Relaxed structures from a DFT study of these cases:
- MoO2Cl2 adsorbed on a full inhibitor layer of phenylphosphonic acid (bound by PhPO3H2 + OH* → PC6H6O3* + H2O; 3.4 per nm²) on amorphous SiO2 with 4.1 OH per nm²
- the reaction [C6H5O3P]H* + MoO2Cl2 → [C6H5O3P]MoO2Cl* + HCl at a full inhibitor layer of phenylphosphonic acid (bound by PhPO3H2 + OH* → PC6H6O3* + H2O; 3.4 per nm²) on amorphous SiO2 with 4.1 OH per nm²
- the reaction O-H* + MoO2Cl2 → O-MoO2Cl* + HCl at a full inhibitor layer of phenylphosphonic acid (bound by PhPO3H2 + OH* → PC6H6O3* + H2O; 3.4 per nm²) on amorphous SiO2 with 4.1 OH per nm²
- MoO2Cl2 adsorbed on a full inhibitor layer of phenylphosphonic acid (bound by PhPO3H2 + OH* → PC6H6O3* + H2O; 3.4 per nm²), less one molecule per cell, on amorphous SiO2 with 4.1 OH per nm²
- the reaction [C6H5O3P]H* + MoO2Cl2 → [C6H5O3P]MoO2Cl* + HCl at a full inhibitor layer of phenylphosphonic acid (bound by PhPO3H2 + OH* → PC6H6O3* + H2O; 3.4 per nm²), less one molecule per cell, on amorphous SiO2 with 4.1 OH per nm²
- the reaction O-H* + MoO2Cl2 → O-MoO2Cl* + HCl at a full inhibitor layer of phenylphosphonic acid (bound by PhPO3H2 + OH* → PC6H6O3* + H2O; 3.4 per nm²), less one molecule per cell, on amorphous SiO2 with 4.1 OH per nm²

They can include metastable forms and reference structures, such as a clean host or a free molecule. Learned potentials proposed many of the starting structures, and made any amorphous part.

A slab (C30ClH36MoO72P5Si29), relaxed in r2SCAN+rVV10 with the first 34 atoms held:
174
Lattice="12.0481 0 0 -0.1842 12.0409 0 0 0 30" pbc="T T F"
H 6.495 8.504 6
H 1.397 2.37 6.221
H 5.891 4.253 6.189
H 11.44 11.547 6.235
O 0.269 11.591 6.618
O 0.771 2.226 6.933
O 8.161 3.645 7.092
H 10.633 4.226 7.212
Si 6.606 3.958 7.436
Si 6.571 8.685 7.449
Si 0.771 0.764 7.654
O 7.192 10.182 7.744
H 2.94 4.14 7.884
Si 9.444 3.98 8.027
O 5.941 2.668 8.148
O 7.549 7.546 8.092
O 5.076 8.57 8.086
O 2.237 0.405 8.21
O 6.488 5.182 8.481
O 9.145 0.083 8.704
O 11.695 0.874 8.784
O 9.067 5.368 8.81
O 3.884 10.753 8.875
O 9.703 2.679 8.951
Si 7.654 6.183 8.968
Si 7.948 10.878 9.001
Si 3.326 0.06 9.346
Si 10.2 1.178 9.301
Si 4.285 9.267 9.312
O 8.806 9.659 9.647
O 2.968 8.441 9.835
O 6.863 11.426 10.101
O 5.329 9.28 10.562
O 2.308 11.819 10.685
Si 3.002 4.286 9.331
O 3.027 5.881 9.477
O 4.484 1.159 9.672
Si 5.377 2.517 9.686
O 4.364 3.727 10
O 1.771 3.589 10.132
O 7.343 6.402 10.559
Si 2.868 7.023 10.575
O 10.313 1.075 10.904
O 6.512 2.674 10.872
Si 9.165 9.441 11.214
O 1.43 6.812 11.282
O 10.675 9.919 11.404
O 11.701 3.234 11.586
Si 1.263 3.3 11.648
O 4.137 7.04 11.599
Si 7.099 11.48 11.706
O 8.99 7.941 11.752
O 9.065 3.146 11.859
Si 4.963 8.42 11.918
O 7.911 0.868 12.029
Si 10.456 2.288 11.976
Si 7.64 7.069 12.015
Si 1.91 0.288 12.077
Si 7.611 2.442 12.066
O 8.186 10.372 12.103
O 0.216 11.833 12.14
O 1.912 1.907 12.186
O 6.415 8.053 12.465
O 1.682 4.559 12.603
Si 11.494 10.521 12.637
H 4.097 2.9 12.675
Si 1.145 6.087 12.702
O 5.824 11.33 12.706
O 3.961 9.268 12.866
O 0.483 9.343 13.027
O 11.648 6.137 13.171
O 2.546 11.557 13.233
O 7.832 6.116 13.293
O 10.78 1.681 13.445
H 4.993 5.085 13.396
O 7.238 2.732 13.635
C 4.179 3.123 13.731
O 1.897 7.083 13.781
O 10.547 11.055 13.844
Si 3.239 10.268 13.914
C 4.689 4.345 14.131
Si 1.084 8.455 14.238
Si 5.804 11.314 14.343
Si 10.333 0.472 14.435
H 3.336 1.262 14.387
O 8.756 0.69 14.613
C 3.771 2.202 14.682
Si 11.193 6.5 14.712
O 6.871 10.18 14.795
Si 7.521 1.705 14.872
O 9.662 6.37 14.885
Si 7.98 6.557 14.906
O 2.226 9.415 14.857
O 4.363 10.871 14.884
O 6.262 0.703 14.984
O 6.158 6.906 14.972
H 3.339 6.904 15.116
O 11.871 7.946 15.106
O 8.198 8.209 15.284
C 4.818 4.613 15.492
O 0.861 3.244 15.718
O -0.004 5.475 15.678
O 10.975 0.599 15.925
O 3.847 7.049 15.935
P 7.712 9.502 15.921
H 1.143 2.302 16.039
C 3.935 2.456 16.036
P 5.223 6.25 15.992
O 7.8 5.551 16.197
O 8.956 10.334 16.233
O 7.725 2.442 16.307
O 1.387 0.864 16.409
H 4.817 9.152 16.399
C 4.472 3.659 16.451
O 10.513 3.746 16.543
P 11.976 4.174 16.512
H 8.666 11.225 16.738
H 3.628 1.713 16.757
H 1.817 10.387 16.868
P 0.08 0.467 17.004
H 2.445 5.217 17.205
H 10.01 3.219 17.298
C 5.314 9.355 17.333
O 8.224 0.198 17.406
O 5.669 6.313 17.439
C 6.701 9.478 17.389
H 4.607 3.871 17.506
C 0.997 10.039 17.478
P 8.095 1.662 17.679
C -0.085 10.882 17.712
H 5.638 0.277 17.757
H 1.836 8.088 17.81
O 8.736 7.405 18.009
C 1.013 8.762 18.027
O 11.693 1.439 18.137
C 0.598 4.569 18.105
C 1.898 5.085 18.13
Mo 7.722 6.053 18.05
H 10.702 1.657 18.232
O 9.356 2.321 18.206
H 3.482 9.386 18.439
C 5.586 1.04 18.525
C 4.557 9.489 18.489
C 7.314 9.742 18.621
C 10.934 10.474 18.566
C 6.682 1.881 18.749
O 8.658 4.806 18.698
H 8.386 9.835 18.669
C -0.026 8.345 18.846
H 10.113 11.149 18.783
H 3.585 0.532 19.095
C 10.97 9.211 19.134
C 4.433 1.181 19.283
H 10.904 4.05 19.272
C 11.923 4.418 19.288
C 2.485 5.437 19.336
H 3.495 5.836 19.349
H -0.017 7.347 19.268
C 5.172 9.757 19.702
C 6.627 2.829 19.771
H 10.171 8.883 19.787
C 6.554 9.883 19.766
H 7.482 3.459 19.969
Cl 6.596 6.44 20.097
C 4.366 2.157 20.272
C 5.466 2.968 20.523
C 0.471 4.77 20.493
C 1.768 5.273 20.518
H 4.574 9.866 20.599
H 7.042 10.084 20.712
H 3.456 2.279 20.849
H 5.426 3.723 21.298
H 11.962 4.656 21.415
H 2.223 5.547 21.463

A slab (C30H37O70P5Si29), relaxed in r2SCAN+rVV10 with the first 34 atoms held:
171
Lattice="12.0481 0 0 -0.1842 12.0409 0 0 0 30" pbc="T T F"
H 6.495 8.504 6
H 1.397 2.37 6.221
H 5.891 4.253 6.189
H 11.44 11.547 6.235
O 0.269 11.591 6.618
O 0.771 2.226 6.933
O 8.161 3.645 7.092
H 10.633 4.226 7.212
Si 6.606 3.958 7.436
Si 6.571 8.685 7.449
Si 0.771 0.764 7.654
O 7.192 10.182 7.744
H 2.94 4.14 7.884
Si 9.444 3.98 8.027
O 5.941 2.668 8.148
O 7.549 7.546 8.092
O 5.076 8.57 8.086
O 2.237 0.405 8.21
O 6.488 5.182 8.481
O 9.145 0.083 8.704
O 11.695 0.874 8.784
O 9.067 5.368 8.81
O 3.884 10.753 8.875
O 9.703 2.679 8.951
Si 7.654 6.183 8.968
Si 7.948 10.878 9.001
Si 3.326 0.06 9.346
Si 10.2 1.178 9.301
Si 4.285 9.267 9.312
O 8.806 9.659 9.647
O 2.968 8.441 9.835
O 6.863 11.426 10.101
O 5.329 9.28 10.562
O 2.308 11.819 10.685
Si 3.009 4.287 9.328
O 3.07 5.883 9.456
O 4.489 1.153 9.67
Si 5.378 2.511 9.684
O 4.364 3.718 10.002
O 1.77 3.609 10.131
O 7.345 6.415 10.558
Si 2.881 7.016 10.557
O 10.311 1.07 10.904
O 6.519 2.665 10.865
O 1.432 6.791 11.228
Si 9.179 9.442 11.208
O 10.683 9.951 11.37
O 11.709 3.219 11.592
Si 1.273 3.308 11.65
O 4.137 7.042 11.598
O 9 7.946 11.749
Si 7.102 11.459 11.709
O 9.064 3.13 11.875
Si 4.96 8.423 11.921
O 7.906 0.85 12.027
Si 10.461 2.279 11.98
Si 7.646 7.077 12.019
Si 1.936 0.303 12.084
Si 7.609 2.425 12.06
O 8.199 10.364 12.107
O 1.943 1.922 12.18
O 0.236 11.855 12.158
O 6.409 8.049 12.478
H 4.159 3.06 12.626
O 1.676 4.571 12.599
Si 11.512 10.527 12.608
Si 1.142 6.101 12.661
O 5.854 11.276 12.743
O 3.953 9.268 12.869
O 0.491 9.337 12.967
O 11.637 6.171 13.099
O 2.588 11.579 13.232
O 7.849 6.123 13.286
O 10.779 1.665 13.45
H 4.922 5.272 13.397
O 7.218 2.68 13.631
C 4.234 3.259 13.688
O 1.886 7.111 13.727
O 10.565 11.031 13.831
Si 3.231 10.267 13.923
C 4.662 4.505 14.12
Si 1.071 8.466 14.202
H 3.558 1.312 14.283
Si 10.349 0.443 14.424
Si 5.811 11.236 14.376
O 8.77 0.64 14.614
C 3.91 2.277 14.611
Si 11.222 6.493 14.657
Si 7.525 1.646 14.845
O 2.173 9.453 14.841
O 9.714 6.26 14.9
Si 8.012 6.468 14.923
H 3.528 7.09 14.874
O 6.812 10.054 14.876
O 4.359 10.831 14.915
O 6.302 0.616 15.03
O 11.848 7.962 15.059
O 6.335 6.921 15.175
O 8.402 8.167 15.26
C 4.765 4.756 15.485
O 0.921 3.246 15.589
O 0.105 5.49 15.568
O 3.959 7.312 15.714
O 10.991 0.561 15.923
H 1.199 2.318 15.908
P 7.764 9.385 15.9
C 4.045 2.514 15.973
O 7.848 5.253 16.021
H 8.67 4.761 16.133
P 5.202 6.368 16.098
O 8.909 10.369 16.22
O 1.44 0.843 16.273
O 7.771 2.414 16.26
C 4.471 3.754 16.41
P -0.004 4.182 16.398
O 10.604 3.76 16.503
H 3.805 1.731 16.682
H 8.592 11.181 16.765
P 0.169 0.421 16.912
H 2.448 5.471 17.004
H 5.132 10.189 17.013
H 2.112 10.569 16.99
H 9.949 3.073 17.373
C 6.92 9.049 17.419
H 4.574 3.97 17.465
C 1.275 10.126 17.511
O 8.209 0.257 17.598
O 5.384 6.393 17.557
C 0.073 10.828 17.599
P 8.103 1.741 17.669
C 5.685 9.609 17.741
C 1.966 5.251 17.948
C 0.727 4.603 17.969
H 2.311 8.306 17.973
O 11.823 1.373 18.097
O 9.414 2.449 18.116
H 8.558 7.821 18.092
C 1.387 8.863 18.08
H 10.865 1.586 18.202
C 11.052 10.296 18.325
C 7.61 8.277 18.357
H 10.132 10.856 18.443
H 7.296 4.366 18.597
C 6.816 2.263 18.768
C 0.31 8.321 18.77
C 11.177 9.045 18.908
C 5.147 9.397 19.003
H 6.075 0.268 19.061
C 6.659 3.621 19.06
C 2.575 5.637 19.133
H 3.539 6.134 19.081
H 11.172 3.872 19.211
C 0.091 4.357 19.186
H 0.394 7.337 19.214
C 5.941 1.317 19.302
H 4.182 9.823 19.251
H 10.352 8.636 19.479
C 7.067 8.074 19.614
C 5.632 4.023 19.901
C 5.838 8.637 19.938
C 4.909 1.731 20.134
H 5.496 5.08 20.096
C 1.941 5.38 20.345
H 7.595 7.462 20.337
C 4.759 3.08 20.436
C 0.703 4.746 20.371
H 4.219 1.002 20.542
H 5.412 8.475 20.922
H 3.945 3.4 21.075
H 0.208 4.556 21.316
H 2.409 5.686 21.275

A slab (C30H37O70P5Si29), relaxed in r2SCAN+rVV10 with the first 34 atoms held:
171
Lattice="12.0481 0 0 -0.1842 12.0409 0 0 0 30" pbc="T T F"
H 6.495 8.504 6
H 1.397 2.37 6.221
H 5.891 4.253 6.189
H 11.44 11.547 6.236
O 0.269 11.591 6.618
O 0.771 2.226 6.933
O 8.161 3.645 7.092
H 10.633 4.226 7.212
Si 6.606 3.958 7.436
Si 6.571 8.685 7.449
Si 0.771 0.764 7.654
O 7.192 10.182 7.744
H 2.94 4.14 7.884
Si 9.444 3.98 8.027
O 5.941 2.668 8.148
O 7.549 7.546 8.092
O 5.076 8.57 8.086
O 2.237 0.405 8.21
O 6.488 5.182 8.481
O 9.145 0.083 8.704
O 11.695 0.874 8.784
O 9.067 5.368 8.81
O 3.884 10.753 8.875
O 9.703 2.679 8.951
Si 7.654 6.183 8.968
Si 7.948 10.878 9.001
Si 3.326 0.06 9.346
Si 10.2 1.178 9.301
Si 4.285 9.267 9.312
O 8.806 9.659 9.647
O 2.968 8.441 9.835
O 6.863 11.426 10.101
O 5.329 9.28 10.562
O 2.308 11.819 10.685
Si 3.008 4.311 9.331
O 3.017 5.901 9.508
O 4.473 1.16 9.664
Si 5.36 2.513 9.668
O 4.369 3.737 9.995
O 1.771 3.624 10.121
O 7.292 6.474 10.504
Si 2.839 7.04 10.609
O 6.509 2.605 10.83
O 10.351 1.103 10.902
Si 9.171 9.474 11.22
O 1.395 6.826 11.325
O 11.7 3.31 11.541
O 10.638 10.05 11.473
Si 1.265 3.349 11.635
O 4.112 7.065 11.629
O 9.037 3.177 11.738
O 9.027 7.954 11.727
Si 7.106 11.496 11.715
Si 10.448 2.372 11.919
Si 7.687 7.066 11.944
Si 4.994 8.408 11.935
Si 7.623 2.429 12.002
Si 1.964 0.315 12.1
O 7.988 0.857 12.063
O 1.917 1.942 12.14
O 8.118 10.322 12.103
O 0.276 11.869 12.31
O 6.434 7.946 12.512
O 1.675 4.595 12.616
Si 1.156 6.131 12.785
Si 11.404 10.638 12.76
O 5.868 11.41 12.77
O 8.023 5.861 12.944
O 4.06 9.326 12.882
H 4.188 2.593 12.974
O 0.299 9.41 13.219
O 2.708 11.662 13.237
O 10.73 1.826 13.406
O 11.706 6.095 13.428
O 7.16 2.782 13.517
H 5.523 4.597 13.49
O 1.902 7.201 13.771
C 4.016 3.131 13.898
Si 3.355 10.336 13.928
O 10.364 11.259 13.857
C 4.771 4.252 14.186
Si 1.115 8.536 14.312
Si 5.878 11.473 14.409
Si 10.331 0.709 14.49
Si 8.527 5.579 14.452
H 2.462 1.814 14.591
O 9.222 4.137 14.561
C 3.047 2.7 14.798
O 2.274 9.533 14.825
Si 7.464 1.977 14.903
Si 11.235 6.593 14.922
O 9.629 6.702 14.897
O 4.483 10.884 14.946
O 6.238 0.913 14.985
O 8.826 1.085 14.972
O 7.105 10.584 14.981
O 5.444 7.445 15.263
O -0.051 7.987 15.3
H 9.665 3.932 15.448
C 4.608 4.898 15.412
O 7.193 5.644 15.379
H 6.274 8.008 15.39
O 11.374 0.814 15.746
C 2.811 3.405 15.966
P 5.798 6.086 15.951
O 7.683 8.403 15.984
O 11.737 5.572 16.087
O 7.291 2.883 16.241
C 3.609 4.49 16.296
P 7.639 9.85 16.275
O 9.058 10.448 16.523
H 2.046 3.071 16.648
H 1.799 11.636 16.593
O 10.263 3.681 16.822
H 5.121 1.351 17.001
H 9.158 11.245 17.105
H 9.36 7.061 17.158
P 11.492 0.648 17.322
P 11.212 4.721 17.315
H 3.492 4.984 17.253
C 1.333 10.918 17.261
O 5.879 6.127 17.441
H 3.075 9.679 17.362
C 2.055 9.817 17.697
C 6.634 10.217 17.707
C 0.018 11.116 17.685
P 7.389 3.083 17.809
H 5.738 8.251 17.753
O 10.041 0.547 17.859
O 0.332 1.692 17.89
C 4.87 1.871 17.917
H 6.981 5.235 17.887
H 7.586 0.172 18.008
H 0.394 3.1 17.962
O 0.427 4.14 17.988
H 2.956 0.917 18.106
H 9.361 1.402 18.072
O 7.73 4.555 18.098
C 9.619 6.852 18.188
C 5.816 9.214 18.237
O 8.38 2.163 18.442
C 6.773 11.423 18.393
C 3.65 1.628 18.533
C 5.754 2.798 18.465
C 10.524 5.844 18.526
C 1.461 8.895 18.549
C 11.476 10.186 18.544
H 2.019 8.027 18.881
H 8.293 8.365 18.914
H 10.463 10.333 18.894
C 0.148 9.076 18.966
C 9.006 7.597 19.185
C 5.148 9.431 19.434
C 5.399 3.485 19.632
H 11.73 8.355 19.625
C 6.114 11.628 19.597
C 3.297 2.315 19.686
H 4.52 8.646 19.84
C 10.809 5.6 19.873
H 6.424 0.529 20.116
H 2.331 2.131 20.142
H 6.078 4.215 20.056
H 11.513 4.82 20.135
C 5.298 10.632 20.117
C 4.174 3.244 20.236
C 9.288 7.348 20.523
C 10.195 6.352 20.866
H 3.9 3.789 21.132
H 4.78 10.794 21.055
H 8.802 7.932 21.296
H 10.424 6.156 21.907

A slab (C30Cl2H37MoO72P5Si29), relaxed in r2SCAN+rVV10 with the first 34 atoms held:
176
Lattice="12.0481 0 0 -0.1842 12.0409 0 0 0 30" pbc="T T F"
H 6.495 8.504 6
H 1.397 2.37 6.221
H 5.891 4.253 6.189
H 11.44 11.547 6.236
O 0.269 11.591 6.618
O 0.771 2.226 6.933
O 8.161 3.645 7.092
H 10.633 4.226 7.212
Si 6.606 3.958 7.436
Si 6.571 8.685 7.449
Si 0.771 0.764 7.654
O 7.192 10.182 7.744
H 2.94 4.14 7.884
Si 9.444 3.98 8.027
O 5.941 2.668 8.148
O 7.549 7.546 8.092
O 5.076 8.57 8.086
O 2.237 0.405 8.21
O 6.488 5.182 8.481
O 9.145 0.083 8.704
O 11.695 0.874 8.784
O 9.067 5.368 8.81
O 3.884 10.753 8.875
O 9.703 2.679 8.951
Si 7.654 6.183 8.968
Si 7.948 10.878 9.001
Si 3.326 0.06 9.346
Si 10.2 1.178 9.301
Si 4.285 9.267 9.312
O 8.806 9.659 9.647
O 2.968 8.441 9.835
O 6.863 11.426 10.101
O 5.329 9.28 10.562
O 2.308 11.819 10.685
Si 2.999 4.309 9.335
O 2.956 5.896 9.529
O 4.465 1.17 9.665
Si 5.354 2.523 9.66
O 4.373 3.755 9.987
O 1.789 3.58 10.129
O 7.287 6.481 10.498
Si 2.816 7.047 10.628
O 6.528 2.631 10.786
O 10.368 1.104 10.904
Si 9.187 9.491 11.218
O 1.385 6.833 11.384
O 11.721 3.313 11.548
O 10.664 10.044 11.485
Si 1.285 3.333 11.65
O 4.113 7.059 11.62
O 9.061 3.193 11.72
O 9.03 7.972 11.712
Si 7.117 11.516 11.71
Si 10.463 2.378 11.915
Si 7.703 7.07 11.931
Si 4.999 8.399 11.934
O 7.982 0.889 12.039
Si 7.632 2.464 11.96
Si 1.999 0.296 12.124
O 8.142 10.351 12.099
O 1.921 1.925 12.178
O 0.331 11.804 12.377
O 6.436 7.922 12.519
O 1.706 4.586 12.617
Si 1.187 6.116 12.848
Si 11.395 10.616 12.804
O 5.877 11.419 12.755
O 8.115 5.858 12.895
O 4.063 9.304 12.89
H 4.055 2.846 12.989
O 2.783 11.666 13.24
O 10.742 1.847 13.411
O 7.141 2.866 13.448
O 0.189 9.351 13.357
H 5.414 4.819 13.542
O 11.782 5.998 13.6
O 1.935 7.214 13.799
O 10.324 11.292 13.833
Si 3.392 10.328 13.947
C 3.978 3.291 13.973
C 4.746 4.397 14.283
Si 8.556 5.703 14.439
Si 1.134 8.522 14.384
Si 5.898 11.519 14.391
Si 10.267 0.731 14.471
O 9.278 4.258 14.619
H 2.497 1.9 14.678
Si 7.398 2.045 14.833
O 9.647 6.848 14.839
O 2.275 9.566 14.834
O 6.169 0.986 14.92
O 8.756 1.14 14.871
C 3.108 2.76 14.921
O 4.556 10.836 14.942
Si 11.225 6.587 15.029
O 7.193 10.728 14.961
O 7.172 5.829 15.244
O 0.059 7.891 15.442
H 9.74 4.102 15.455
O 5.349 7.515 15.499
C 4.71 4.92 15.575
H 6.15 8.123 15.55
O 11.295 0.818 15.752
O 7.65 8.507 15.946
O 7.202 3.03 16.104
P 5.877 6.153 16.067
C 3.022 3.327 16.182
P 7.759 9.955 16.21
O 11.331 5.541 16.302
O 9.237 10.47 16.311
C 3.854 4.383 16.529
H 2.325 2.937 16.911
H 9.478 10.973 17.123
P 11.781 0.637 17.222
H 2.58 0.963 17.278
C 0.861 11.491 17.323
O 9.265 2.429 17.395
C 2.18 11.951 17.401
H 5.378 2.012 17.465
P 8.048 3.25 17.452
H 3.872 4.764 17.542
O 8.385 4.778 17.541
O 6.177 6.131 17.524
H 9.402 7.352 17.509
H 11.615 9.765 17.491
C 0.584 10.136 17.521
H 7.559 5.357 17.654
O 1.324 5.77 17.715
C 6.969 10.416 17.739
C 3.21 11.068 17.68
O 0.219 1.956 17.754
P 11.823 5.56 17.808
C 1.627 9.258 17.775
H 4.228 11.432 17.757
H 8.035 0.351 17.872
H 1.427 8.204 17.9
C 2.93 9.72 17.861
O 10.593 0.034 18.038
H 6.072 8.464 17.958
H 3.731 9.02 18.057
H 1.776 5.014 18.199
C 9.99 7.622 18.38
C 6.251 9.427 18.421
C 7.278 11.621 18.379
C 5.614 2.341 18.47
O 11.454 4.303 18.518
C 6.837 2.962 18.731
C 11.184 6.97 18.68
H 10.343 0.65 18.83
O 1.97 3.672 19.029
H 8.614 9.138 19.009
C 9.546 8.637 19.221
H 3.748 1.671 19.304
C 4.698 2.153 19.497
Mo 0.615 2.792 19.638
C 5.841 9.651 19.727
C 6.89 11.821 19.697
C 11.908 7.325 19.827
C 7.136 3.395 20.027
H 0.78 6.807 20.068
H 7.339 0.703 20.197
O 1.345 1.381 20.186
Cl 10.371 1.859 20.24
H 8.086 3.874 20.231
H 5.289 8.881 20.253
C 10.278 9.008 20.341
C 6.17 10.839 20.368
C 11.461 8.346 20.648
C 4.997 2.585 20.783
C 6.216 3.203 21.048
H 9.923 9.813 20.974
H 5.872 11.002 21.397
H -0.012 8.626 21.521
H 4.272 2.445 21.577
Cl 0.371 4.022 21.565
H 6.449 3.541 22.05

A slab (C30ClH36MoO72P5Si29), relaxed in r2SCAN+rVV10 with the first 34 atoms held:
174
Lattice="12.0481 0 0 -0.1842 12.0409 0 0 0 30" pbc="T T F"
H 6.495 8.504 6
H 1.397 2.37 6.221
H 5.891 4.253 6.189
H 11.44 11.547 6.236
O 0.269 11.591 6.618
O 0.771 2.226 6.933
O 8.161 3.645 7.092
H 10.633 4.226 7.212
Si 6.606 3.958 7.436
Si 6.571 8.685 7.449
Si 0.771 0.764 7.654
O 7.192 10.182 7.744
H 2.94 4.14 7.884
Si 9.444 3.98 8.027
O 5.941 2.668 8.148
O 7.549 7.546 8.092
O 5.076 8.57 8.086
O 2.237 0.405 8.21
O 6.488 5.182 8.481
O 9.145 0.083 8.704
O 11.695 0.874 8.784
O 9.067 5.368 8.81
O 3.884 10.753 8.875
O 9.703 2.679 8.951
Si 7.654 6.183 8.968
Si 7.948 10.878 9.001
Si 3.326 0.06 9.346
Si 10.2 1.178 9.301
Si 4.285 9.267 9.312
O 8.806 9.659 9.647
O 2.968 8.441 9.835
O 6.863 11.426 10.101
O 5.329 9.28 10.562
O 2.308 11.819 10.685
Si 3.006 4.319 9.331
O 2.988 5.909 9.505
O 4.467 1.168 9.663
Si 5.356 2.52 9.67
O 4.373 3.753 9.987
O 1.782 3.632 10.138
O 7.322 6.457 10.516
Si 2.824 7.043 10.615
O 6.496 2.615 10.844
O 10.343 1.109 10.901
Si 9.176 9.485 11.217
O 1.383 6.83 11.346
O 10.649 10.059 11.448
O 11.692 3.331 11.503
Si 1.256 3.358 11.644
O 4.108 7.052 11.619
O 9.025 3.202 11.719
O 9.033 7.97 11.735
Si 7.109 11.509 11.707
Si 10.438 2.399 11.887
Si 4.993 8.394 11.93
Si 7.617 2.448 12.01
Si 7.709 7.059 11.958
Si 1.98 0.317 12.108
O 7.979 0.875 12.074
O 1.9 1.946 12.146
O 8.126 10.339 12.095
O 0.292 11.87 12.322
O 6.428 7.912 12.508
O 1.63 4.602 12.648
Si 11.397 10.648 12.746
O 5.846 11.419 12.723
Si 1.121 6.145 12.81
O 4.043 9.302 12.873
O 8.12 5.874 12.966
H 4.033 2.339 13.142
O 0.273 9.416 13.228
O 2.744 11.668 13.235
O 10.719 1.879 13.379
O 7.199 2.826 13.537
O 11.661 6.122 13.463
H 5.377 4.348 13.581
O 1.864 7.212 13.799
O 10.328 11.29 13.799
Si 3.375 10.33 13.931
C 3.881 2.893 14.058
C 4.652 4.01 14.309
Si 1.103 8.567 14.328
Si 10.323 0.738 14.437
Si 5.914 11.473 14.362
Si 8.471 5.629 14.523
H 2.292 1.633 14.778
O 9.2 4.186 14.754
O 2.264 9.564 14.829
O 6.22 0.921 14.933
Si 7.455 1.97 14.909
O 7.241 10.693 14.863
O 4.559 10.816 14.918
O 8.836 1.117 14.959
C 2.914 2.498 14.976
Si 11.203 6.647 14.95
O 9.592 6.721 15.019
O 7.021 5.596 15.241
O 5.075 7.235 15.238
H 5.863 7.898 15.244
O -0.076 8.03 15.319
C 4.534 4.668 15.53
O 7.251 8.278 15.483
H 9.707 4.102 15.576
O 11.41 0.845 15.651
P 5.653 5.971 15.934
P 7.674 9.622 15.944
O 11.753 5.6 16.094
O 9.203 9.705 16.055
C 2.732 3.213 16.15
O 7.251 2.811 16.286
C 3.569 4.278 16.454
H 9.579 10.487 16.655
H 1.952 2.931 16.846
H 2.26 0.879 17.087
P 11.406 0.311 17.154
C 1.927 11.873 17.312
H 3.485 4.792 17.403
O 5.89 6.08 17.407
C 0.634 11.345 17.362
O 10.002 11.541 17.43
H 7.919 0.077 17.479
H 9.354 7.169 17.463
C 6.946 10.106 17.503
H 4.026 11.468 17.538
H 5.25 1.452 17.562
P 11.605 5.243 17.614
C 3.022 11.061 17.569
O 10.659 4.091 17.715
H 7.121 5.328 17.691
H 11.508 9.573 17.698
C 0.456 9.991 17.652
P 7.623 3.215 17.766
O 7.965 4.72 17.766
C 2.838 9.713 17.846
H 6.118 8.148 17.873
C 1.56 9.18 17.88
O 11.544 1.579 17.983
H 3.696 9.075 18.016
C 7.192 11.372 18.044
O 1.008 4.869 18.072
H 1.418 8.126 18.08
O 8.761 2.36 18.254
C 9.955 7.372 18.342
C 6.287 9.141 18.27
C 5.141 2.098 18.427
C 11.117 6.639 18.604
C 6.124 3.043 18.718
H 0.928 4.231 18.832
H 3.259 1.26 19.027
H 8.688 8.967 19.003
C 4.016 2.002 19.236
C 9.57 8.381 19.214
Mo 10.6 2.625 19.441
C 6.82 11.653 19.351
C 5.892 9.442 19.568
H 7.244 0.578 19.777
C 5.957 3.903 19.81
C 11.858 6.909 19.761
O 0.075 3.238 19.947
H 6.712 4.644 20.034
H 0.704 6.34 19.975
C 6.167 10.69 20.113
H 5.383 8.687 20.158
C 3.851 2.858 20.317
O 10.304 1.293 20.417
C 10.316 8.652 20.354
C 4.821 3.812 20.601
Cl 9.364 4.209 20.62
C 11.456 7.91 20.631
H 2.958 2.781 20.929
H 10.009 9.451 21.018
H 5.884 10.914 21.134
H 4.698 4.488 21.439
H -0.007 8.115 21.518
